DFT results

## bare θ-TaN(0001), ending in Ta, surface Ta atom (bonded to 3 N, and to N and Si of the adsorbate; 0.1 Å above the adsorbate-free surface's top heavy atom) beside reacted SiMe2(NMe2)2 (split into C4H12NSi (on Ta) and C2H6N (on Ta)), surface coverage 1.12 nm⁻²
RPBE ΔSCF on r2SCAN+rVV10 geometries results
remark: its lab check passed, but had no case like this; the surface is metastable, as it has a lower form; other products may be lower
Ta 4f7/2 core-level shift with respect to the substrate line: -0.60 eV

## HfO2(001) (monoclinic, clean surface), Ta atom (in C10H30N5Ta; bonded to 5 N, and to O of the surface) of reacted Ta(NMe2)5 (split into C8H24N4Ta (on Hf and O) and C2H6N (on Hf)), surface coverage 0.95 nm⁻²
PBEsol ΔSCF on r2SCAN+rVV10 geometries results
remark: not checked against measurements; the surface is metastable, as it has a lower form; includes a rearrangement of the slab; other products may be lower; less sure for a transition metal in a compound
ΔBE of Ta 4f7/2 vs. 5-fold N-coordinated Ta in gas-phase Ta(N(CH3)2)5: 1.30 eV

## clean (111) surface of platinum, Ta atom (in Cl4Ta; bonded to 4 Cl, and to 3 Pt of the surface) of the adsorbed product of the step TaCl5 → TaCl4* + Cl*, surface coverage 0.94 nm⁻²
RPBE ΔSCF on r2SCAN+rVV10 geometries results
remark: not checked against measurements; the program warned about the relaxation's electronic state; the product may have lower forms; less sure for a transition metal in a compound
EB(Ta 4f7/2) + Φ(adsorbate-free surface) − EB(Ta 4f7/2 of Ta bonded to 5 Cl in gas-phase TaCl5): -3.29 eV

## bare Al(111), Ta atom (in Cl4Ta; bonded to 4 Cl, and to 4 Al of the surface) of the adsorbed product of the step TaCl5 → TaCl4* + Cl*, coverage 0.91 per nm²
RPBE ΔSCF on r2SCAN+rVV10 geometries results
remark: not checked against measurements; the product may have lower forms; less sure for a transition metal in a compound
EB(Ta 4f7/2) + Φ(adsorbate-free surface) − EB(Ta 4f7/2 of Ta bonded to 5 Cl in gas-phase TaCl5): -5.67 eV

## uncovered (111) face of CoSi2 with a terminal silicon–cobalt–silicon trilayer, Ta atom (bonded to 5 F, and to Co and Si of the surface) of intact adsorbed TaF5, surface coverage 0.91 nm⁻²
RPBE ΔSCF on r2SCAN+rVV10 geometries results
remark: not checked against measurements; partly dissociated, with a bond stretched by over 18%; less sure for a transition metal in a compound
EB(Ta 4f7/2) + Φ(adsorbate-free surface) − EB(Ta 4f7/2 of Ta bonded to 5 F in gas-phase TaF5): -4.95 eV

## hydroxylated monoclinic ZrO2(-111), with 4.5 bridging OH per nm², Ta atom (in C10H31N5Ta; bonded to 5 N, and to O of the surface) of reacted Ta(NMe2)5 (turned into C10H31N5Ta (with H from the slab, on O)), coverage 0.75 per nm²
PBEsol ΔSCF on r2SCAN+rVV10 geometries results
remark: not checked against measurements; other products may be lower; less sure for a transition metal in a compound
ΔBE of Ta 4f7/2 vs. 5-fold N-coordinated Ta in gas-phase Ta(N(CH3)2)5: 0.05 eV

## amorphous Ta2O5 with 4.7 OH groups/nm², surface Ta atom (bonded to 6 O; 3.8 Å below the adsorbate-free surface's top heavy atom) beside intact adsorbed MoO2Cl2, surface coverage 0.79 nm⁻²
PBEsol ΔSCF on r2SCAN+rVV10 geometries results
remark: its lab check passed, but had no case like this; one small patch, and a learned potential made the glass; the surface is metastable, as it has a lower form; less sure for a transition metal in a compound
Ta 4f7/2 core-level shift with respect to the substrate line: -0.11 eV

## Ge(100)-p(2×2) (clean, buckled dimers), Ta atom (in C8H24N4Ta; bonded to 4 N, and to Ge of the surface) of the adsorbed product of the step Ta(NMe2)5 → Ta(NMe2)4* + NMe2*, surface coverage 0.78 nm⁻²
r2SCAN ΔSCF on r2SCAN+rVV10 geometries results
remark: not checked against measurements; the product may have lower forms; less sure, as electrons probably drifted into a level that the hole pulls down; less sure for a transition metal in a compound
ΔBE of Ta 4f7/2 vs. 5-fold N-coordinated Ta in gas-phase Ta(N(CH3)2)5: 0.27 eV
final-state (screening) part of the Ta 4f7/2 shift (relative to Ta bonded to 5 N in gaseous Ta(NMe2)5): -1.96 eV

## bare Rh(111), Ta atom (in Cl4Ta; bonded to 4 Cl, and to 3 Rh of the surface) of the adsorbed product of the step TaCl5 → TaCl4* + Cl*, coverage 1.01 per nm²
PBEsol ΔSCF on r2SCAN+rVV10 geometries results
remark: not checked against measurements; the product may have lower forms; less sure for a transition metal in a compound
EB(Ta 4f7/2) + Φ(adsorbate-free surface) − EB(Ta 4f7/2 of Ta bonded to 5 Cl in gas-phase TaCl5): -3.90 eV

## bare (100) face of TiN, Ta atom (in C12H29N3Ta; bonded to 3 N, and to N of the surface) of the adsorbed product of the step Ta(NtBu)(NEt2)3 → Ta(NtBu)(NEt2)2* + NEt2*, surface coverage 0.86 nm⁻²
RPBE ΔSCF on r2SCAN+rVV10 geometries results
remark: not checked against measurements; the product may have lower forms; less sure for a transition metal in a compound
core-level Ta 4f7/2 binding-energy shift (relative to Ta bonded to 4 N in gaseous Ta(NtBu)(NEt2)3, after adding the adsorbate-free surface's work function): -2.02 eV